Task: estimate the EAM (force field) result for intermetallic WMo$_2$ in Fmmm, no. 69 (+1.5% biaxial strain in the (001) plane, other dimensions held).
Answer: softest optical mode frequency at q = 0 (negative if unstable) 123.6 cm-1

Q: What does MACE-MPA-0 (machine-learned potential) give for aluminum yttrium scandium oxide (AlYSc$_2$O$_6$) in P4/mmm, no. 123?
A: The softest optical mode frequency at q = 0 (negative if unstable) is -282.9 cm-1.

Q: What does MACE-MPA-0 (machine-learned potential) give for In6ScBN8 in P-42m?
A: The softest optical mode frequency at q = 0 (negative if unstable) is 85.58 cm-1.

Task: estimate the PET-OMat-S (machine-learned potential) result for SnSi5C4Ge2 in P3m1.
Answer: softest optical mode frequency at q = 0 (negative if unstable) 44.82 cm-1

Q: What does DFT-PBEsol give for an atomically thin sheet of boron arsenide?
A: The softest optical mode frequency at q = 0 (negative if unstable) is 173.4 cm-1.

Q: What does MACE-MPA-0 (machine-learned potential) give for intermetallic CoNiAl$_2$ in Imm2, no. 44?
A: The softest optical mode frequency at q = 0 (negative if unstable) is 120.4 cm-1.

Task: estimate the SevenNet-l3i5 (machine-learned potential) result for beta-lead dioxide in P4$_2$/mnm, no. 136 (-3% uniaxial strain along [001]).
Answer: softest optical mode frequency at q = 0 (negative if unstable) 53.31 cm-1

Task: estimate the MACE-MPA-0 (machine-learned potential) result for AlRhCo2 in Pmmm.
Answer: softest optical mode frequency at q = 0 (negative if unstable) 115.3 cm-1

Task: estimate the PET-OMAD-S (machine-learned potential) result for Sc2InAlN4 in P4/mmm.
Answer: softest optical mode frequency at q = 0 (negative if unstable) -41.00 cm-1

Task: estimate the SevenNet-l3i5 (machine-learned potential) result for molybdenum phosphide in P$\bar{6}$m2, no. 187 (-2% biaxial strain in the (10-10) plane).
Answer: softest optical mode frequency at q = 0 (negative if unstable) 350.8 cm-1

Task: estimate the DFT-PBEsol result for potassium lithium tantalum oxide (KLiTa$_2$O$_6$) in C2, no. 5.
Answer: softest optical mode frequency at q = 0 (negative if unstable) 63.41 cm-1

Task: estimate the DFT-PBE result for nickel aluminum selenide (Ni$_2$AlSe$_2$) in I4/mmm, no. 139.
Answer: softest optical mode frequency at q = 0 (negative if unstable) -50.45 cm-1

Q: What does GFN1-xTB (tight binding) give for zinc-blende CuCl in F-43m (-0.75% biaxial strain in the (110) plane)?
A: The softest optical mode frequency at q = 0 (negative if unstable) is 218.2 cm-1.

Task: estimate the PET-OMat-S (machine-learned potential) result for Be3ZnS3Se in R3m.
Answer: softest optical mode frequency at q = 0 (negative if unstable) 70.30 cm-1

In experiments on MgS (Fm-3m), the refractive index is 2.268 (at 589 nm, 298 K). In experiments on MgS (rock-salt, Fm-3m), the electronic permittivity is 5.11.
Q: What does DFT-PBE give for wurtzite magnesium sulfide in P6$_3$mc, no. 186?
A: The softest optical mode frequency at q = 0 (negative if unstable) is 89.11 cm-1, the ε$_∞$ (isotropic average) is 4.015, the static refractive index n(0) averaged over directions is 2.004 and the extraordinary minus ordinary refractive index is 0.025.

Task: estimate the PET-OMat-S (machine-learned potential) result for SnGeSi$_2$N$_4$ in I$\bar{4}$, no. 82.
Answer: softest optical mode frequency at q = 0 (negative if unstable) -247.2 cm-1

Task: estimate the spline MEAM (force field) result for Ti in P6/mmm (+1% uniaxial strain along [11-20], other dimensions held).
Answer: softest optical mode frequency at q = 0 (negative if unstable) 127.9 cm-1

Task: estimate the SevenNet-0 (machine-learned potential) result for Sn$_2$SbNbO$_6$ in P4/mmm, no. 123.
Answer: softest optical mode frequency at q = 0 (negative if unstable) -182.9 cm-1

Q: What does DFT-PBEsol give for indium aluminum antimonide (InAlSb$_2$) in P3m1, no. 156 (on the lattice of GaAlSb2)?
A: The softest optical mode frequency at q = 0 (negative if unstable) is 17.30 cm-1.

Q: What does SevenNet-0 (machine-learned potential) give for tin strontium hafnium oxide (SnSrHf$_2$O$_6$) in P4/mmm, no. 123?
A: The softest optical mode frequency at q = 0 (negative if unstable) is -165.8 cm-1.

Q: What does GFN1-xTB (tight binding) give for In$_3$PAs$_2$ in Pmm2, no. 25 (+2% biaxial strain in the (001) plane, other dimensions held)?
A: The softest optical mode frequency at q = 0 (negative if unstable) is 30.32 cm-1.

Q: What does DFT-PBEsol give for Mg$_2$SSe in Pmn2$_1$, no. 31?
A: The softest optical mode frequency at q = 0 (negative if unstable) is 60.10 cm-1, the ε$_∞$ (isotropic average) is 4.446 and the static refractive index n(0) averaged over directions is 2.108.

Q: What does optB88-vdW give for IrTe2 in P-3m1 (+3% biaxial strain in the (0001) plane)?
A: The softest optical mode frequency at q = 0 (negative if unstable) is 101.1 cm-1.

Task: estimate the DFT-PBEsol result for indium gallium aluminum nitride (InGaAlN$_3$) in Imm2, no. 44.
Answer: softest optical mode frequency at q = 0 (negative if unstable) 127.3 cm-1

Task: estimate the PET-OMat-S (machine-learned potential) result for gallium aluminum phosphide (Ga$_3$Al$_2$P$_5$) in R3m, no. 160.
Answer: softest optical mode frequency at q = 0 (negative if unstable) 56.96 cm-1

Task: estimate the SevenNet-l3i5 (machine-learned potential) result for lead strontium tin oxide (PbSrSn$_2$O$_6$) in P$\bar{6}$m2, no. 187.
Answer: softest optical mode frequency at q = 0 (negative if unstable) -176.6 cm-1

Task: estimate the DFT-PBE result for zinc germanium nitride in R3m, no. 160 (+1.5% shear strain between [11-20] and [1-100]).
Answer: softest optical mode frequency at q = 0 (negative if unstable) 120.2 cm-1

Q: What does PET-MAD-S 1.6 (machine-learned potential) give for intermetallic NiCu$_2$Al in F$\bar{4}$3m, no. 216 (at 1.5 GPa)?
A: The softest optical mode frequency at q = 0 (negative if unstable) is 179.2 cm-1.

Task: estimate the SevenNet-0 (machine-learned potential) result for lanthanum yttrium lutetium oxide (La$_2$YLuO$_6$) in Pm, no. 6.
Answer: softest optical mode frequency at q = 0 (negative if unstable) 38.62 cm-1

Q: What does r2SCAN+rVV10 give for HfPtS$_2$Se$_2$ in Pm, no. 6 (+1.5% shear strain between [010] and [100])?
A: The softest optical mode frequency at q = 0 (negative if unstable) is 68.52 cm-1.

Task: estimate the PET-OMat-S (machine-learned potential) result for ZrNiSi2 in P4/mmm.
Answer: softest optical mode frequency at q = 0 (negative if unstable) -82.35 cm-1

Q: What does WC give for CaF2 in Fm-3m (+2% biaxial strain in the (001) plane, other dimensions held)?
A: The softest optical mode frequency at q = 0 (negative if unstable) is 239.3 cm-1.